Computed values

Formula  Space group  Functional  Total oscillator strength density of the lowest-lying bright exciton [per nm³]  Exciton singlet–triplet splitting [meV]  Lowest bright exciton oscillator strength for optimally polarised light [per nm³]  Bethe-Salpeter binding energy Eb of the first singlet exciton [eV]  Splitting between the lowest singlet and the lowest bright exciton [meV]
aluminum thiophosphate (AlPS₄)  P222, orthorhombic  the Bethe-Salpeter equation (on r2SCAN's bands)  0.12  305.1  0.4  1.035  539
Ba2PbCeO6  R-3  the Bethe-Salpeter equation (on r2SCAN's bands)  0.16  155.5  0.5  0.729  437
Lu3SCl7  P3m1  the Bethe-Salpeter equation (on r2SCAN's bands)  0.67  173.0  1.0  1.328  474
AgNO3  R3m  the Bethe-Salpeter equation (on r2SCAN's bands)  0.14  326.0  0.2  2.042  968